At the HSE06 on r2SCAN geometries level, a Ga atom (bonded to 5 O; 2.51 Å from the defect) at interstitial H (charge -1; as a hydroxyl; nearest metals Ga at 2.5 Å, In at 2.6 Å, In at 2.8 Å, In at 2.9 Å and In at 3.0 Å) in amorphous oxide of In and Ga in the atomic ratio 1:1 (remark: such values missed their lab check; a learned potential made the glass; metals trap two of the electrons, and in HSE06 such forms are almost never as stable as charge +1; includes a lasting rearrangement of the glass) shows a ⁷¹Ga NMR quadrupolar coupling parameter C_Q of -16.7 MHz.
At the LAK on r2SCAN geometries level, a Ga atom (with a share of the trapped electrons; neighbours O at 1.84, 1.91 and 1.92 Å; nearest metal In at 2.84 Å; 1.83 Å from the defect) at an O vacancy (charge 0; the missing O was bonded to 2 In, 1 Ga and 1 Zn; nearest metals Ga at 1.8 Å, In at 2.1 Å, In at 2.1 Å, Zn at 2.5 Å and Ga at 3.5 Å) in amorphous phase of In-Ga-Zn-O with 5:1:3 cation stoichiometry (remark: such values missed their lab check; a learned potential made the glass) shows a ⁷¹Ga NMR quadrupolar coupling parameter C_Q of -17.6 MHz and an asymmetry η<sub>Q</sub> of the quadrupole coupling tensor of 0.59.
At the harmonic transition-state theory on optB88-vdW//rev-vdW-DF2 level, CH<sub>2</sub>C(O)CHNCH* → CH<sub>2</sub>C(O)CHNC* + H* on Cu(111) (remark: the same calculation in rev-vdW-DF2 missed its lab check on barriers) shows a log₁₀ of the forward rate constant k<sub>f</sub> (s⁻¹) at 200 °C of 3.5, a log₁₀ of the forward rate constant k<sub>f</sub> (s⁻¹) at 300 °C of 5.1, a log₁₀ of the forward rate constant k<sub>f</sub> (s⁻¹) at 400 °C of 6.3 and a common logarithm of the rate constant of the back reaction in s⁻¹ per site, at 300 °C and unit coverages of 5.8.
According to scalar-relativistic r2SCAN, an isolated neutral Na–Pb atom pair (lowest state found, a positive value means Pb is the positive end of the dipole) has a dipole moment at R = 2 Å of -3.85 D, a dipole moment at R = 2.2 Å of -4.67 D, a dipole moment at R = 2.4 Å of -5.33 D and a dipole moment at R = 2.6 Å of -5.89 D.
According to HSE06, a vacant O site next to a vacant O site in hexagonal lanthanum sesquioxide (charge -2, spin 1, on the O site with 6 La at a mean 2.73 Å and the O site with 4 La at a mean 2.39 Å, about Cs symmetry, nucleus: La with 7 O at 2.32 to 2.74 Å, 6.64 Å from the atom with the most spin, mean of 2 alike) (remark: hardly checked against measurements for such a metal; the orbital term is left out, and may be large; the isotropic part lacks core polarization) has an isotropic hyperfine constant a<sub>iso</sub> of ¹³⁹La of 9.71 MHz and a b(¹³⁹La) (A∥ = a<sub>iso</sub> + 2b) of -0.16 MHz.
According to r2SCAN, an extra Al atom in borosilicate glass with four B to 15 Si (charge +2, Fermi level at mid-gap, mean over cells' lowest sites) (remark: not checked against measurements; the glass is a bond-switching model) has an incorporation energy with respect to bulk Al of 3.27 eV and a solution energy with a gas-phase Al atom as reference of -0.32 eV.
According to r2SCAN+rVV10, H-terminated Si(111) (one H per top Si atom) with 2.6 HF per nm² adsorbed (periodic surface cell, 1.15 nm² in area) (remark: a rebuilt layer, which a real surface needn't reach) has a mean net atomic charge (Bader) of added F with 1 Si neighbors of -0.87 e and a mean F-Si bond length for added F bonded to 1 Si of 1.581 Å.
According to PBEsol, O migration along the N-terminated Cu(111)/TiN(111) coincidence interface (lattices matched 4:3 by surface cells, in-plane rotation 30°, TiN lattice strained to fit by -2.4% and -2.4%) (remark: the same calculation in r2SCAN missed its lab check; an idealized interface) has an excess energy of O on a substitutional site over the most favorable O configuration there of 0.00 eV and an interstitial O energy relative to the most stable O site there of 0.30 eV.